First-principles data

1. Nb2WVO8 in P2/m, selenium replacing oxygen (next to 2 Nb and 1 W), 1 out of 16: r2SCAN meta-GGA density of states within about 0.4 eV of the Fermi level 0.361 states/eV per atom, spin polarisation near the Fermi level 29.62 %, net spin moment of the cell 5.103 μB, largest spin moment on one atom 1.308 μB
2. cubic K2SiF6 in Fm-3m, neutral fluorine vacancy, 36-atom cell, chemical potentials of the pure elements: DFT (PBEsol) formation energy 6.3 eV
3. Hg3Zn2Se2Te3 in R3m, (11-20) surface, 8.9 Å film: DFT-LDA ionization energy 5.4 eV
4. β-NiAl: DFT (PBE) (remark: doubtful: it includes the strain energy of another functional's geometry) formation energy -0.6 eV/atom; vs experimental value: formation enthalpy = -118 kJ/mol
5. SnPt3S3Se3Te2 in Pm: DFT (PBE) (remark: doubtful: it includes the strain energy of another functional's geometry) energy of mixing from Pt4S3Se3Te2 and Sn4S3Se3Te2 in the Pm structure -2.468 meV/atom
6. clausthalite (PbSe): DFT (PBE) bulk modulus 47 GPa; vs experimental value: bulk modulus = 48.5 GPa
7. Pb3Cd2SeTe4 in R-3m: MACE-MPA-0 (machine-learned potential) bulk modulus 42 GPa
8. LuAu2In in Fm-3m, Zn substituting for Au, 1 in 16: DFT (PBE) density of states within about 0.4 eV of the Fermi level 0.358 states/eV per atom
9. MoSi2-type Hf2Cu in I4/mmm, (001) surface, 22.3 Å film: DFT (PBE) surface energy 2.6 J/m2
10. Ga2AlPAs2 in I-4m2: DFT (PBEsol) elastic constant C13 54.40 GPa, elastic constant C33 117.2 GPa, elastic constant C44 56.47 GPa
11. Nb5Se4 in I4/m, neutral niobium self-interstitial, Nb-rich environment, 27 atoms per supercell: DFT (PBEsol) formation energy 2.7 eV
12. CdAlGaS4 in C2: r2SCAN meta-GGA volume 23 Å³/atom
13. SnS2 in I-42d: r2SCAN meta-GGA calculated band gap 2.4 eV; vs experimental value: SnS2 (P-3m1): band gap = 2.2 eV (298 K, direct)
14. In4Al3GaO12 in R3: MACE-MPA-0 (machine-learned potential) shear modulus (Hill average) 86.21 GPa, Young's modulus (Hill average) 220.9 GPa, highest zone-centre vibration of the computed cell 643.5 cm⁻¹, Poisson's ratio (Hill average) 0.281, longitudinal speed of sound in a polycrystal 6.774 km/s, transverse speed of sound in a polycrystal 3.736 km/s
15. LaNi2Ge2 in Fmmm: DFT (PBE) volume 18 Å³/atom
16. K4ZnAs2 in R-3m, neutral potassium self-interstitial, 28-atom cell, chemical potentials of the pure elements: DFT (PBEsol) formation energy 0.6 eV
17. NiCu(100) surface in C2/m, 4.0 Å thick: DFT (PBEsol) surface energy 2.0 J/m2
18. PtZnAl4(100) surface in I422, 9.2 Å thick: PET-OMat-S (machine-learned potential) surface energy 0.9 J/m2
19. VWCo2Si2 in Pmc2_1: DFT (PBEsol) bulk modulus 257 GPa
20. L12 PtNi3 in Pm-3m: DFT (PBE) formation energy -0.1 eV/atom
21. InAlSbBi in R3m, (11-20) surface, 6.9 Å film: DFT (PBE) electron affinity 4.4 eV
22. Zn2TeSe in C2: PBE0@PBE calculated band gap 2.6 eV; vs experimental value: ZnSe0.5Te0.5 (alloy, F-43m): band gap = 2.3 eV
23. ordered Sn0.5Ge0.5Se in Pmc2_1, two-dimensional structure, 1-layer-thick film: rev-vdW-DF2 (remark: doubtful) electron affinity 3.9 eV
24. BiSb3Se6 in Cm, two-dimensional structure, 1-layer-thick film: PBEsol+D3(BJ) ionization energy 5.4 eV